Simulation summary

According to PBEsol at r²SCAN's lattice, the Al_Si-B_Si associate in β-silicon carbide (3C polytype, charge -1, Cs symmetry, local vibrational mode: the 2nd highest of 2, mainly a stretch of C-B, in a phonon gap) (remark: its lab check passed, but had no case like this) has a harmonic frequency of 681 cm-1.
At the r²SCAN+rVV10 level, the band of the symmetric N-H stretch of weakly hydrogen-bonded NH2 bonded to Si (3 modes per cell) at the reacting site before the step N-H* + SiPh(OMe)3 → N-SiPh(OMe)2* + MeOH on β-Si3N4(0001) covered with NH2 (6.0 nm⁻²) and NH (6.0 nm⁻²) (1.5 nm² cell) (remark: such values missed their lab check in r2SCAN+rVV10) shows an ω_harm (intensity-weighted mean) of 3498 cm-1 and a harmonic wavenumber after deuteration (H → D) of 2529 cm-1.